Computed values

Task: estimate the DFT-PBEsol result for a cluster of 5 Mg atoms on α-cristobalite SiO₂(101) terminated by 2.4 OSi(CH3)3 and 2.4 OH groups per square nanometer (most stable structure located, not reacted with the substrate) (remark: the same calculation in r2SCAN+rVV10 missed its lab check; an atom lies within the surface; may include a change of the surface itself; includes the cost of raising sunken adatoms to the surface; rests on an intact structure that is metastable against reacting with the surface).
Answer: binding energy per atom against isolated adatoms (positive if bound) 0.40 eV

Task: estimate the r2SCAN+rVV10 result for the etch step CF4(g) → CF2 (on 1 W) + 2 F (each on 1 W) (CF4 breaking its C-F bond) on bare W(110) (1.13 nm² cell) (remark: not checked against measurements).
Answer: activation barrier (from the adsorbed state) 1.23 eV, transition-state energy (relative to the separated reactants) 1.01 eV, reverse barrier 3.73 eV and overall barrier (largest rise from any state to a later one) 1.23 eV

Task: estimate the DFT-PBEsol result for Mo substituting for Al at the coincidence interface of NiAl(110) with N-terminated wurtzite AlN(000-1) (one solute atom per 0.93 nm², matched at 8:11 surface cells, rotated by 12.4°, AlN strained by 3.7% and -2.7%) (remark: not checked against measurements; an idealized interface, with no sites tried inside the AlN).
Answer: segregation energy from a substitutional site in bulk NiAl (negative if bound) (most stable site) -0.43 eV

Q: What does r2SCAN+rVV10 give for F₂ adsorption on Si₀.₅Ge₀.₅(100), each dimer OH-terminated at Si and H-terminated at Ge, in an alternating (zigzag) arrangement along the row (coverage 0.82 per nm², reacted: split into 2 × F (on Si), 1 F-F bond opened) (remark: one random arrangement of the alloy; some Bader basins are ill defined)?
A: The net Bader charge on the adsorbate's original atoms is -1.76 e.